Calculated properties

| Compound | System | Method | Remark | Result |
|---|---|---|---|---|
| an O vacancy in amorphous In-Ga-Zn oxide (In:Ga:Zn = 10:1:1) | mean over 4 sites with 2 In + 1 Ga around the O site | HSE06 | a learned potential made the glass; probably too shallow; leaves out levels buried in the valence band; some of its traps are shallow in r2SCAN, and may ionise in a larger cell | filled KS defect level vs. CBM, q = 0 -1.10 eV |
| an O vacancy holding one H in amorphous In-Ga-Zn oxide (In:Ga:Zn = 3:1:1) | mean over sites | HISS | a learned potential made the glass; not checked against measurements; leaves out levels buried in the valence band, so may be too shallow; some of its traps are shallow in r2SCAN, and may ionise in a larger cell | filled KS defect level vs. CBM, q = -1 -1.18 eV |
| amorphous InGaZnO₄ containing an H_i defect | mean of the values at the individual sites | DD-PBE0 | a learned potential made the glass; not checked against measurements; leaves out levels buried in the valence band, so may be too shallow; some of its traps are shallow in r2SCAN, and may ionise in a larger cell | filled Kohn-Sham defect level relative to the conduction band minimum (charge -1, as a hydroxyl beside two trapped electrons) -1.71 eV |
| O vacancy in amorphous In–Zn–O with a cation ratio In:Zn of 1:3 | mean of the values at the individual sites | HSE06 | a learned potential made the glass; probably too shallow; leaves out levels buried in the valence band, so may be too shallow; some of its traps are shallow in r2SCAN, and may ionise in a larger cell | filled KS defect level vs. CBM, q = 0 -0.84 eV |
| an O vacancy in amorphous In-Ga-Zn oxide (In:Ga:Zn = 2:3:1) | mean over sites | HSE06 | a learned potential made the glass; probably too shallow; leaves out levels buried in the valence band, so may be too shallow; some of its traps are shallow in r2SCAN, and may ionise in a larger cell | filled KS defect level vs. CBM, q = 0 -1.53 eV |
| O vacancy in amorphous Ga–Zn–O with a cation ratio Ga:Zn of 1:5 | mean of the values at the individual sites | HSE06 (relaxed in HSE06) | a learned potential made the glass; probably too shallow; leaves out levels buried in the valence band, so may be too shallow | filled KS defect level vs. CBM, q = 0 -1.60 eV |
| missing oxygen atom in amorphous In-Ga-Zn oxide with In, Ga and Zn in the atomic ratio 1:1:2 | mean of the values at the individual sites | HISS | a learned potential made the glass; leaves out levels buried in the valence band, so may be too shallow; some of its traps are shallow in r2SCAN, and may ionise in a larger cell | filled KS defect level vs. CBM, q = 0 -2.04 eV |
| an O vacancy in amorphous In-Ga-Zn oxide (In:Ga:Zn = 4:2:3) | mean over 4 sites with 3 In + 1 Zn around the O site | HSE06 | a learned potential made the glass; probably too shallow; leaves out levels buried in the valence band; some of its traps are shallow in r2SCAN, and may ionise in a larger cell | filled KS defect level vs. CBM, q = 0 -0.76 eV |
| O vacancy in amorphous Ga–Zn–O with a cation ratio Ga:Zn of 1:2 | mean of the values at the individual sites | r2SCAN | a learned potential made the glass; probably too shallow; leaves out levels buried in the valence band, so may be too shallow | filled KS defect level vs. CBM, q = 0 -1.09 eV |
| one H sitting in an O vacancy of amorphous In-Ga oxide having In:Ga = 2:1 | averaged over 3 sites with In1Ga2 surroundings | HSE06 | a learned potential made the glass; not checked against measurements; leaves out levels buried in the valence band; some of its traps are shallow in r2SCAN, and may ionise in a larger cell | filled KS defect level vs. CBM, q = -1 -0.81 eV |
| an O vacancy in amorphous In-Ga oxide (In:Ga = 1:1) | mean over sites | HSE06 | a learned potential made the glass; probably too shallow; leaves out levels buried in the valence band, so may be too shallow; some of its traps are shallow in r2SCAN, and may ionise in a larger cell | filled KS defect level vs. CBM, q = 0 -1.43 eV |
| interstitial H in amorphous Ga-Zn oxide (Ga:Zn = 5:1) | mean over sites | HSE06 | a learned potential made the glass; not checked against measurements; leaves out levels buried in the valence band, so may be too shallow; some of its traps are shallow in r2SCAN, and may ionise in a larger cell | filled Kohn-Sham defect level relative to the conduction band minimum (charge -1, as a hydroxyl beside two trapped electrons) -1.99 eV |
| H_i defect in amorphous In-Ga-Zn oxide, cation ratio In:Ga:Zn = 1:3:6 | mean of the values at the individual sites | HSE06 (relaxed in HSE06) | a learned potential made the glass; not checked against measurements; leaves out levels buried in the valence band, so may be too shallow; some of its traps are shallow in r2SCAN, and may ionise in a larger cell | filled Kohn-Sham defect level relative to the conduction band minimum (charge -1, as a hydroxyl beside two trapped electrons) -1.14 eV |
| one H substituting for O in amorphous In-Ga-Zn oxide (In:Ga:Zn = 1:2:1) | averaged over 7 sites with In1Ga2 surroundings | HSE06 | a learned potential made the glass; not checked against measurements; leaves out levels buried in the valence band; some of its traps are shallow in r2SCAN, and may ionise in a larger cell | filled KS defect level vs. CBM, q = -1 -1.31 eV |
| an O vacancy holding one H in amorphous In-Sn-Zn oxide (In:Sn:Zn = 3:1:2) | mean over sites | DD-PBE0 | a learned potential made the glass; not checked against measurements; leaves out levels buried in the valence band, so may be too shallow; some of its traps are shallow in r2SCAN, and may ionise in a larger cell | filled KS defect level vs. CBM, q = -1 -1.12 eV |
| H_i defect in amorphous In-Ga-Zn oxide, cation ratio In:Ga:Zn = 2:2:1 | mean of the values at the individual sites | HSE06 | a learned potential made the glass; not checked against measurements; leaves out levels buried in the valence band, so may be too shallow; some of its traps are shallow in r2SCAN, and may ionise in a larger cell | filled Kohn-Sham defect level relative to the conduction band minimum (charge -1, as a hydroxyl beside two trapped electrons) -0.97 eV |
| missing oxygen atom in amorphous In-Ga-Zn oxide with In, Ga and Zn in the atomic ratio 4:1:1 | mean of the values at the individual sites | DD-PBE0 | a learned potential made the glass; may be too deep; leaves out levels buried in the valence band, so may be too shallow; some of its traps are shallow in r2SCAN, and may ionise in a larger cell | filled KS defect level vs. CBM, q = 0 -1.68 eV |
| O vacancy in amorphous In–Ga–O with a cation ratio In:Ga of 1:2 | average over 4 sites, each O site surrounded by 2 In + 2 Ga | HSE06 | a learned potential made the glass; probably too shallow; leaves out levels buried in the valence band; some of its traps are shallow in r2SCAN, and may ionise in a larger cell | filled KS defect level vs. CBM, q = 0 -1.60 eV |
| missing oxygen atom in amorphous In-Ga-Zn oxide with In, Ga and Zn in the atomic ratio 2:1:3 | average over 4 sites, each O site surrounded by 3 In + 1 Zn | HSE06 | a learned potential made the glass; probably too shallow; leaves out levels buried in the valence band; some of its traps are shallow in r2SCAN, and may ionise in a larger cell | filled KS defect level vs. CBM, q = 0 -0.72 eV |
| an O vacancy in amorphous In-Ga-Zn oxide (In:Ga:Zn = 5:1:6) | mean over 7 sites with 2 In + 2 Zn around the O site | HSE06 | a learned potential made the glass; probably too shallow; leaves out levels buried in the valence band; some of its traps are shallow in r2SCAN, and may ionise in a larger cell | filled KS defect level vs. CBM, q = 0 -0.86 eV |
| H_i defect in amorphous In-Ga-Zn oxide, cation ratio In:Ga:Zn = 2:1:1 | mean of the values at the individual sites | HSE06 | a learned potential made the glass; not checked against measurements; leaves out levels buried in the valence band, so may be too shallow; some of its traps are shallow in r2SCAN, and may ionise in a larger cell | filled Kohn-Sham defect level relative to the conduction band minimum (charge -1, as a hydroxyl beside two trapped electrons) -0.78 eV |
| H_i defect in amorphous In-Ga-Zn oxide, cation ratio In:Ga:Zn = 5:1:3 | mean of the values at the individual sites | HISS | a learned potential made the glass; not checked against measurements; leaves out levels buried in the valence band, so may be too shallow; some of its traps are shallow in r2SCAN, and may ionise in a larger cell | filled Kohn-Sham defect level relative to the conduction band minimum (charge -1, as a hydroxyl beside two trapped electrons) -0.95 eV |
| H_i defect in amorphous In-Ga-Zn oxide, cation ratio In:Ga:Zn = 3:1:2 | mean of the values at the individual sites | HSE06 | a learned potential made the glass; not checked against measurements; leaves out levels buried in the valence band, so may be too shallow; some of its traps are shallow in r2SCAN, and may ionise in a larger cell | filled Kohn-Sham defect level relative to the conduction band minimum (charge -1, as a hydroxyl beside two trapped electrons) -0.57 eV |
| oxygen vacancy (V_O) in a-Ga₂O₃ | O site adjacent to 4 × Ga, average of 4 such sites | HSE06 | a learned potential made the glass; probably too shallow; leaves out levels buried in the valence band | filled KS defect level vs. CBM, q = 0 -2.08 eV |
| an O vacancy holding one H in amorphous In-Zn oxide (In:Zn = 5:1) | mean over 6 sites with 3 In around the site | HSE06 | a learned potential made the glass; not checked against measurements; leaves out levels buried in the valence band; some of its traps are shallow in r2SCAN, and may ionise in a larger cell | filled KS defect level vs. CBM, q = -1 -0.55 eV |
| interstitial H in amorphous Ga-Zn oxide (Ga:Zn = 2:1) | mean over sites | HSE06 (relaxed in HSE06) | a learned potential made the glass; not checked against measurements; leaves out levels buried in the valence band, so may be too shallow; some of its traps are shallow in r2SCAN, and may ionise in a larger cell | filled Kohn-Sham defect level relative to the conduction band minimum (charge -1, as a hydroxyl beside two trapped electrons) -1.71 eV |
| oxygen vacancy (V_O) in a-In₂O₃ | mean of the values at the individual sites | r2SCAN | a learned potential made the glass; probably too shallow; leaves out levels buried in the valence band, so may be too shallow; some of its traps are shallow in r2SCAN, and may ionise in a larger cell | filled KS defect level vs. CBM, q = 0 -0.23 eV |
| hydrogen interstitial defect in a-In-Zn-O, In/Zn = 1/2 | mean of the values at the individual sites | HSE06 | a learned potential made the glass; not checked against measurements; leaves out levels buried in the valence band, so may be too shallow; some of its traps are shallow in r2SCAN, and may ionise in a larger cell | filled Kohn-Sham defect level relative to the conduction band minimum (charge -1, as a hydroxyl beside two trapped electrons) -0.53 eV |
| missing oxygen atom in amorphous In-Ga-Zn oxide with In, Ga and Zn in the atomic ratio 1:3:2 | average over 3 sites, each O site surrounded by 2 In + 1 Ga | HSE06 | a learned potential made the glass; probably too shallow; leaves out levels buried in the valence band | filled KS defect level vs. CBM, q = 0 -1.91 eV |
| one H sitting in an O vacancy of amorphous In-Zn oxide having In:Zn = 2:1 | averaged over 3 sites with In2Zn2 surroundings | HSE06 | a learned potential made the glass; not checked against measurements; leaves out levels buried in the valence band; some of its traps are shallow in r2SCAN, and may ionise in a larger cell | filled KS defect level vs. CBM, q = -1 -0.36 eV |
| O vacancy in amorphous Ga–Zn–O with a cation ratio Ga:Zn of 1:1 | average over 4 sites, each O site surrounded by 1 Ga + 2 Zn | HSE06 | a learned potential made the glass; probably too shallow; leaves out levels buried in the valence band | filled KS defect level vs. CBM, q = 0 -2.22 eV |
| O vacancy in amorphous In–Zn–O with a cation ratio In:Zn of 1:5 | mean of the values at the individual sites | r2SCAN | a learned potential made the glass; probably too shallow; leaves out levels buried in the valence band, so may be too shallow; some of its traps are shallow in r2SCAN, and may ionise in a larger cell | filled KS defect level vs. CBM, q = 0 -0.34 eV |